r2SCAN meta-GGA run on Fr3EuF6 (space group R-3m) finished: splitting between the top valence band and the next same-spin band = 0.00 eV, energy separation between the spin-up and spin-down valence-band maxima = 1.69 eV
r2SCAN meta-GGA run on AuCuTiHf (space group P4mm) finished: abs(CQ) for Ti = 14.1 MHz, highest-frequency Ti NQR line = 3.03 MHz, copper electric field gradient (Vzz) = -1.97 ×10²¹ V/m², quadrupole asymmetry parameter for copper = 0.00, abs(CQ) for Cu = 10.5 MHz, highest-frequency Cu NQR line = 5.23 MHz